Computed values

formula, symmetry, method, absolute value of the spin moment μ_S at the Am site (SOC included) [μ_B], net spin magnetisation including spin-orbit coupling [μB per formula unit]
tetragonal AlAmO3, I4/mcm, DFT (r2SCAN), 5.38, 5.84